DFT results

At the transition-state theory on CCSD(T)//PBE0-D3(BJ) level, the gas-phase reaction WF4 + NH3 → WF3(NH2) + HF (remark: not checked against measurements; the barrier from the reactants' complex may be much higher) shows a log10 of the reaction frequency per molecule (s⁻¹) in 100 Pa of co-reactant at 200 °C of -4.6, a log10 of the reaction frequency per molecule (s⁻¹) in 100 Pa of co-reactant at 300 °C of -3.3 and a log10 of the reaction frequency per molecule (s⁻¹) in 100 Pa of co-reactant at 400 °C of -2.3.

According to HSE06-D3//r²SCAN+rVV10, HCl on NH2/H-terminated GaN(10-10), one NH2 per top Ga and one H per top N (coverage 1.01 per nm², reacted: split into Cl (unbound) and H (on N), 1 Cl-H bond opened) (remark: not checked against measurements; other products may be lower) has a reactive adsorption energy from the gas (negative if exothermic) of -1.69 eV.